First-principles data

According to PBEsol+D3(BJ), a (100) slab of CrB-type YGe (thickness t = 8.5 Å) has a surface energy of 2.16 J/m2.
According to PET-OMAD-S (machine-learned potential), the (110) surface of CaAu3Sn3 in P21/m (8.0 Å film) has a surface energy of 0.57 J/m2.
According to HSE12, the (100) surface of LiBaGaP2 in C2/m (16.2 Å film) (remark: doubtful: it includes the strain energy of another functional's geometry) has a surface energy of 0.93 J/m2.
At the MACE-MPA-0 (machine-learned potential) level, a (100) slab of Hf4Se (hafnium selenide) in I-42d (thickness t = 12.4 Å) shows a surface energy of 1.24 J/m2.
At the GGA-PBEsol level, the (010) surface of CrPtNi3 in C2/m (5.4 Å film) shows a surface energy of 2.77 J/m2.
At the r²SCAN level, a (100) slab of La2RhAl4Ge2 (lanthanum rhodium aluminum germanide) in I4/mmm (thickness t = 8.5 Å) shows a surface energy of 1.21 J/m2.
According to GGA-PBEsol, a (110) slab of MgSc3Ni2 intermetallic in P4/mmm (thickness t = 4.4 Å) has a surface energy of 1.21 J/m2.
At the PET-OMAD-S (machine-learned potential) level, a (100) slab of Pt4Ag intermetallic in I4/m (thickness t = 9.4 Å) shows a surface energy of 1.95 J/m2.